Computed values

* clean GaN(10-10), reaction Mg (adatom) + Ga (top layer) → Mg (top layer) + Ga (adatom) (an adatom's exchange into the top layer), 1.32 nm² cell: rev-vdW-DF2//r2SCAN+rVV10 (remark: not checked against measurements) activation barrier 0.69 eV, reverse barrier 1.68 eV
* 3R-MoS2 (R3m), Zr atom occupying a Mo lattice site: r2SCAN+rVV10 with HSE06 band edges (remark: a further charge may be stable) highest stable charge 0.00 e, lowest stable charge -2 e
* Te-site Ge in free-standing 2H-MoTe2 single layer: HSE06 (remark: a lower bound, as the guest's own compounds aren't counted; not checked against measurements) formation energy when neutral (Mo-rich, with Ge from diamond-structure Ge) 1.16 eV, formation energy when neutral (Te-rich, with Ge from diamond-structure Ge) 1.66 eV
* gas-phase dissociative electron attachment e⁻ + SnMe2(NH2) → SnMe2 + NH2⁻: ωB97M-V//ωB97X-D3(BJ) (remark: not checked against measurements) thermochemical threshold energy at 0 K 1.43 eV
* cubic BAs (F-43m), N on As's site, charge -1, 1 unpaired electron, N relaxed off the site, no free-carrier scattering, 1e20 defects/cm³, 300 K, relaxation-time approximation: HSE06 (partly with r2SCAN force constants) + T-matrix and Boltzmann transport (remark: the same calculation in r2SCAN missed its lab check on dopants that give free carriers; leaves out scattering by the defect's spin or reorientation; from a small supercell, whose images affect the defect strongly) phonon frequency (below which 50% of the heat is carried) 2.7 THz, phonon mean free path (below which 50% of the heat is carried) 350 nm
* wurtzite AlN (P63mc), interstitial Al, charge +1, atom: N with 5 Al at 1.91 to 2.13 Å, 1.9 Å from the defect: PBEsol ΔSCF on r2SCAN geometries (remark: such values missed their lab check) core-level N 1s binding-energy shift (relative to the perfect crystal) 1.25 eV
* bare amorphous InGaZnO4 surface, etch step *Zn + *OH + HF(g) → *Zn-F + H2O(g) (HF turning OH into H2O, with its F going to Zn; once the site has reacted with 1 HF), A = 1.16 nm² per surface cell: HSE06-D3(BJ)//r2SCAN+rVV10 (remark: not checked against measurements; one patch of a glass that a learned potential made) adsorption energy before reaction (negative if bound) -0.16 eV, reaction energy (from the separated reactants to the separated products, at the best site found) 0.31 eV
* rutile SnO2 (P42/mnm), Ga on Sn's site, in its lowest form at each charge: DD-r2SCAN (remark: not checked against measurements) relaxation volume (charge -1, Fermi level at the valence band top) -3.9 Å³, relaxation volume (charge -1, Fermi level at the conduction band bottom) -12.5 Å³, slope of the formation energy with tensile biaxial strain in the (001) plane (charge -1, Fermi level at the valence band top) 39 meV/%, slope of the formation energy with tensile strain under uniaxial stress along [100] (charge -1, Fermi level at the valence band top) 8 meV/%
* gaseous MoO(OSiH2OSiH2OH)F3: ωB97X-D3(BJ) dipole moment 3.36 D
* Si2ON2 (Cmc21), As on N's site: HSE06 (remark: a charge may not be stable; a further charge may be stable) lowest stable charge -2 e
* gaseous AlH2(NEtMe), name: (ethylmethylamido)dihydridoaluminium: PBE0-D3(BJ)//ωB97X-D3(BJ) vertical ionization energy 8.30 eV
* one Cr atom on free-standing monolayer h-BN with a four-atom hole (one B and its three neighbours), where it lands, in a periodic sheet of 68 atoms: r2SCAN+rVV10 highest filled level relative to the vacuum (on the atom's side) -2.98 eV, lowest empty level relative to the vacuum (on the atom's side) -2.61 eV